formula & space group & system & method & remark & result \\
\hline
MgCu$_{5}$ & R32, No. 155 & O in an interstitial position & r²SCAN & - & E$_{b}$ of one added O atom 1.24 eV; effective volume of one added oxygen atom 10.3 Å^3; change in total magnetic moment of the cell on adding one O atom 0.00 Bohr magnetons \\
Sc$_{3}$ZrN$_{3}$ & I$\bar{4}$3m, No. 217 & O in an interstitial position & r²SCAN & with one N atom pushed out of its site, with the framework broken & E$_{b}$ of one added O atom 6.57 eV \\
Zr$_{3}$Ni$_{2}$Ge$_{3}$ & Cmcm, No. 63 & O in an interstitial position & r²SCAN & - & E$_{b}$ of one added O atom 4.61 eV; effective volume of one added oxygen atom 5.3 Å^3; change in total magnetic moment of the cell on adding one O atom 0.00 Bohr magnetons \\
ScHf$_{6}$N$_{8}$ & Fm$\bar{3}$m, No. 225 & O in an interstitial position & r²SCAN & - & E$_{b}$ of one added O atom -0.21 eV; effective volume of one added oxygen atom 11.0 Å^3; change in total magnetic moment of the cell on adding one O atom 0.00 Bohr magnetons \\